Simulation summary

Q: What does DFT (r2SCAN) give for the (10-10) surface of LaPd6Ga4 in P-6m2 (ending in La over Pd)?
A: The work function is 2.84 eV.

Q: What does r2SCAN with HSE06 band edges give for Va_{O} in O2Si in Cc, No. 9 (4a site (0.44, 0.44, 0.02), most favorable growth conditions for the defect) (remark: further charges may be stable; From another starting structure this defect rearranged the whole cell, so a lower form exists, its energies are upper limits, and its levels may be wrong)?
A: The formation energy with Fermi level in mid gap is 0.96 eV.

Q: What does DFT (r2SCAN) give for a (110) slab of B2FeIr5Mg2 in P4/mbm, No. 127 (outermost layer a half-occupied layer of Fe, subsurface MgIr2)?
A: The work function is 4.32 eV.

Task: estimate the DFT (r2SCAN) result for a (111) slab of inverse perovskite OSnYb3 (outermost layer a half-occupied layer of O, subsurface Yb3Sn).
Answer: work function 3.49 eV

Q: What does r2SCAN+rVV10 give for a single copper impurity atom in zincblende HgSe (remark: it replaces Hg; with a chemical potential of -0.46 eV for the replaced atom)?
A: The heat of solution from its element is -0.04 eV.

Q: What does hybrid DFT (HSE06) give for a (0001) slab of ordered W0.25Mo0.75Se2 in P-6m2, No. 187 (outermost layer Se, subsurface W, from the bulk band edges)?
A: The electron affinity is 3.91 eV.

Q: What does PBE0 give for P_{Si}–F_{O} in sinoite (N2OSi2)?
A: The binding energy (positive if they attract) (F_O(+1) + P_Si(+1) → F_O–P_Si(+2)) is -1.30 eV, the binding energy (positive if they attract) (F_O(-1) + P_Si(+1) → F_O–P_Si(0)) is 2.18 eV and the binding energy (positive if they attract) (F_O(-1) + P_Si(-1) → F_O–P_Si(-2)) is 1.01 eV.

Q: What does DFT (r2SCAN) give for a (010) slab of Ba2In2O5 in Pmm2, No. 25 (outermost layer a half-occupied layer of InO, subsurface O, from the bulk band edges)?
A: The ionization energy is 4.27 eV.

Q: What does r2SCAN with HSE06 band edges give for F_{S} in Mg2S3Zn in Cc, No. 9 (4a site (0.38, 0.24, 0.62), most favorable growth conditions for the defect)?
A: The formation energy with Fermi level at valence band top (charge +1) is -1.00 eV, the formation energy with Fermi level at valence band top (charge 0) is 2.27 eV and the formation energy with Fermi level at valence band top (charge -1) is 5.55 eV.

Q: What does r2SCAN+U give for the (021) surface of SrNiRuO6 in C2 (ending in 2 O over Ru, from the bulk band edges)?
A: The ionization energy is 5.68 eV.

Task: estimate the r2SCAN+rVV10 result for a randomly substituted solid solution of PtxIr1−xS2 (x = 0.952) in P-3m1, No. 164.
Answer: mean nearest neighbour distances (Pt–S) 2.39 Å and mean nearest neighbour distances (Ir–S) 2.37 Å

Task: estimate the DFT (r2SCAN) result for a (100) slab of Ga2InN3 in Cmc21, No. 36 (outermost layer N, subsurface Ga).
Answer: surface energy 1.83 J/m2